First-principles data

| Crystal | Case | Functional | Remark | Result |
|---|---|---|---|---|
| elementary step Rh(cyclo[CCHCHCHCH])(CO)₂(ads) → Rh(CO)₂(ads) + cyclo[CCHCHCHCH](ads) on the Rh(100) surface | - | r2SCAN+rVV10//rev-vdW-DF2 | this method puts whole depositions too far uphill; an adsorbate's ring lies on the surface, and has nearly left its metal | energy of reaction with all species adsorbed separately 0.61 eV |
| monoclinic gallium sesquioxide | point defect Au(Ga), octahedral Ga position, charge q = 0, defect density 1e20 cm⁻³, isotropic average | r2SCAN + T-matrix and Boltzmann transport | this method missed its lab check | thermal conductivity (lattice part, 200 K) 21.9 W/(m K); thermal conductivity (lattice part, 400 K) 11.2 W/(m K); thermal conductivity (lattice part, 600 K) 7.62 W/(m K) |
| bare rutile-phase TiO₂ (110) substrate | surface O atom (bonded to 2 Ti, and to Si of the adsorbate; 0.1 Å above the adsorbate-free surface's top heavy atom) beside the adsorbed product of the step SiH3(NiPr2) → SiH3* + NiPr2*, 0.87 nm⁻² coverage | r2SCAN on r2SCAN+rVV10 geometries | the product may have lower forms | ground-state q_Bader(O) -1.47 e; net Bader charge of the core-ionized oxygen atom, core-hole charge included -0.88 e |
| HfO₂(001) (monoclinic, fluorinated, bridging F: 7.6 nm⁻²) | F atom (bonded to C; one of 2 alike) of intact adsorbed CHF3, 0.95 nm⁻² coverage | HSE06 ΔSCF on r2SCAN+rVV10 geometries | its lab check passed, but had no case like this; one of several forms of this termination; the surface is metastable, as it has a lower form | EB(F 1s) (adsorbate-free surface E_vac = 0, calibrated to one experimental line) 694.33 eV |
| bare GaP(110) slab | recoil ejection of Ga from the surface, PKA: Ga with 3 Ga–P bonds to the surface, depth from topmost atom: 0.60 Å, E_PKA = 7.103 eV, direction: outward normal, cell: 1.25 nm², temperature: 0 K, one trajectory | r2SCAN molecular dynamics | - | local moment μ_Ga (within atomic spheres, t = 109.97 fs) 0.00 μB; local moment μ_Ga (within atomic spheres, t = 134.38 fs) 0.00 μB; local moment μ_Ga (within atomic spheres, t = 159.42 fs) 0.00 μB |
| α-cristobalite SiO₂(101) surface with 4.9 single silanol groups per nm² | Cl atom (bonded to Mo) of intact adsorbed MoCl5, 0.61 nm⁻² coverage | HSE06 ΔSCF on r2SCAN+rVV10 geometries | not checked against measurements | chemical shift ΔEb of the chlorine 2p3/2 binding energy relative to chlorine bonded to hydrogen in HCl vapour -2.13 eV |
| amorphous InGaZnO4 of low density (5.53 g/cm³) | metal with a share of the trapped electrons at an O vacancy holding one H (charge -1; with two electrons trapped on metals) | HSE06 ΔSCF on r2SCAN geometries | not checked against measurements; a learned potential made the glass; some sites may ionize in a larger cell; some sites include a lasting rearrangement of the glass; most sites are probably less stable than at charge +1 | 1σ spread of the Ga 2p core-level binding-energy shift over 5 sites where that atom is Ga 0.32 eV |
| clean (2×2)-reconstructed GaAs(111)A surface | reaction PH2C(CH3)3(g) → PHC(CH3)3* + H* (dissociative adsorption; PHC(CH3)3 goes to the Ga atom and H to the As atom) at two bonded surface atoms (bare Ga and bare As), lateral cell area of 1.66 nm² | transition-state theory on ωB97M-V//r2SCAN+rVV10 | r2SCAN+rVV10 missed its lab check on barriers | log₁₀ of the first-order rate constant for reaction from the adsorbed state, in s⁻¹, at 400 °C 1.4; log₁₀ of the first-order rate constant for reaction from the adsorbed state, in s⁻¹, at 550 °C 3.5; log₁₀ of the first-order rate constant for reaction from the adsorbed state, in s⁻¹, at 700 °C 5.0 |
| amorphous Al2O3 between TaN(001) electrodes with 4.8 more O per nm² | Al atom (bonded to 5 O at 1.93 to 2.13 Å and 1 C at 1.94 Å; bonded to the added C; 4.0 Å into the amorphous Al2O3 from the electrode's outer plane) at C on O's site (2.1 Å into the amorphous Al2O3 from the electrode's outer plane) in a stack | r2SCAN ΔSCF | atoms' shifts narrowly missed their lab check; one small model of the interface; the stack has a lower, rebuilt form; the frozen core made Al's shifts 12% off in test molecules | change in the same atom's Al 2p binding energy on introducing the defect -1.09 eV |
| H at an interstitial site in amorphous In-Ti oxide (In:Ti = 5:1 at. ratio) | in charge state -1, bonded as H–O(In)2 with O–In distances 2.13, 2.18 Å, next O 1.57 Å from H | r²SCAN | a learned potential made the glass; this method's wavenumbers just missed their lab check | harmonic O-H stretching frequency 3119 1/cm; O-H bond length 0.993 Å; Bader charge of H 0.62 e |
| CH₃CHOH on iridium(111) with a Me-amd precoverage of 2.5 per nm² | 1.61 nm² cell, Me-amd: N,N'-dimethylacetamidinate | rev-vdW-DF2 | - | net Bader charge of the adsorbate -0.18 e; work function change upon adsorption, ΔΦ 0.13 eV; highest harmonic vibrational frequency of the adsorbate 3354 1/cm |
| supported Fe_6 cluster on bare AlN(101̄0) | no reaction with the surface | r2SCAN+rVV10 | this method missed its lab check; a larger cell may hold a lower, longer shape; the flat form isn't level | flat-lying to heaped or upright conversion energy 0.22 eV |